According to PBEsol+SOC, Sc₂Fe₃Ir [No. 166] has a DOS near E_F (about ±0.2 eV) of 0.946 states/eV per atom, a maximum local spin moment of 1.761 Bohr magnetons and a maximum absolute local orbital moment of 0.056 Bohr magnetons.
According to MACE-MPA-0 (machine-learned potential), Pb₄SnSe₂Te₃ [No. 160] (-3% (0001) biaxial strain) has a cell volume per atom of 31.8 A^3/atom.
According to HSE, MgCdHgTe₃ [No. 8] has a theoretical VBM–CBM gap of 1.49 eV.
At the MS2 level, Ti₃Ni₃GeSi₂ [No. 189] shows a DOS near E_F (about ±0.2 eV) of 0.561 states/eV per atom.
According to GGA-PBEsol, CdBe₇S₅Se₃ [No. 156] (+1.5% (0001) biaxial strain, out-of-plane dimension fixed) has an ε_s of 8.2.
At the TASK level, LaScTa₂O₈ [No. 5] (-1% (100) biaxial strain) shows a theoretical direct band gap of 4.877 eV.
According to SCAN+rVV10, ordered Fe₂Sb₀.₅As₀.₅ [No. 74] has a DOS near E_F (about ±0.4 eV) of 0.528 states/eV per atom, a spin polarization near the Fermi level of -30.43 % and a maximum local spin moment of 2.895 Bohr magnetons.
At the PBEsol on HSE06 bands with spin–orbit coupling level, CaSnTe₂ [No. 166] shows an isotropic average of the electron mobility at T = 300 K of 148.4 cm²/(V s), an electron mobility in the ab plane at 300 K of 189.1 cm²/(V s), a c-axis electron mobility μ_n (300 K) of 67.19 cm²/(V s), a direction-averaged hole drift mobility at 300 K of 154.9 cm²/(V s), a basal-plane μ_p at 300 K of 163.5 cm²/(V s) and a hole mobility parallel to c at T = 300 K of 137.6 cm²/(V s).
At the GGA-PBEsol level, InP [No. 136] shows a highest Γ-point phonon frequency of the simulation cell of 342.1 1/cm.
According to HSE, Si₃GeSn₂ [No. 156] (-2.25% (0001) biaxial strain) has an ε_⊥ (normal to the (0001) plane) of 0.975 %.
At the HSE level, HfNi2Si2 [I4/mmm] (remark: without LO-TO splitting) shows a top zone-centre optical mode of 512 1/cm.
At the GGA-PBEsol level, CaAuLi [No. 44] shows a formation enthalpy of -0.51 eV/atom.